DFT results

r2SCAN predicts that Al_Mo in a-MoN (avg. over sites) (remark: not checked against measurements; a learned potential made the glass; sites were chosen for an easy hop of the host's atom) has an energy barrier for hopping into an adjacent Mo vacancy of 0.79 eV. PBEsol on r2SCAN geometries gives Ag_Mo in a-MoN (avg. over sites) (remark: not checked against measurements; a learned potential made the glass; other atoms move most in some hops; some hops end in hardly any well; only 2 sites gave a value; sites were chosen for an easy hop of the host's atom) an energy barrier for hopping into an adjacent Mo vacancy of 0.42 eV.